- Ru2BaGe2 in Fddd, (010)-oriented surface, 15.7 Å thin film: r²SCAN electron work function 3.83 eV
- SnCu2P2 in P-3m1, (11-20)-oriented surface, 7.6 Å thin film: rev-vdW-DF2 electron work function 4.76 eV
- Sc5Pd4Zn in P4/mmm, (110) surface, 6.9 Å film: optPBE-vdW electron work function 3.82 eV
- V4GeSiN2 in P-6m2, (11-20)-oriented surface, 5.9 Å thin film: r2SCAN+D3(BJ)-ATM+SOC electron work function 4.26 eV
- Al2Sc2La in P4/mbm, (100)-oriented surface, 17.0 Å thin film: r²SCAN electron work function 3.95 eV
- Mn4NbP2 in P4_2/mnm, (100)-oriented surface, 10.0 Å thin film: PBEsol (remark: doubtful) electron work function 4.19 eV
- ZrTa4C5 in I4/mmm, (110) surface, 9.0 Å film: r2SCAN+SOC electron work function 3.36 eV [experimental value: Ta0.8Zr0.2C (alloy): work function = 4.01 eV (polycrystal, 1800 K, effective work function for A = 120 A/cm2/K2, vacuum hot-pressed, thermionic emission)]
- Au2YMg2 in I4/mmm, (100)-oriented surface, 4.0 Å thin film: PBEsol electron work function 3.71 eV
- HfSTe, two-dimensional crystal: LDA electron work function 5.10 eV
- AlAg5, (10-10) surface slab, approximately 9 Å in thickness, {11-20}-oriented in the parent hexagonal frame, gold in place of the outermost silver: vdW-DF-C09 electron work function 4.96 eV
- PtNi6 in R-3m, (11-20) surface, 5.1 Å film: PBEsol electron work function 4.75 eV
- V3S4 in C2/m, (110) surface, 15.3 Å film: r²SCAN (remark: not the ground state; doubtful) electron work function 4.96 eV
- Sn3Co2Y3 in C2/m, (010)-oriented surface, 4.3 Å thin film: HSE12s electron work function 4.09 eV
- Ga5Ba, (10-10) surface slab, film thickness ~8 Å: PBEsol electron work function 4.01 eV
- AlCuNiTi, (110) surface slab, thickness ~8 Å, Co replacing the outermost Al atoms: PBEsol electron work function 4.56 eV
- NiGeP3 in Cc, (010) surface, 21.1 Å film: r2SCAN+rVV10 electron work function 4.60 eV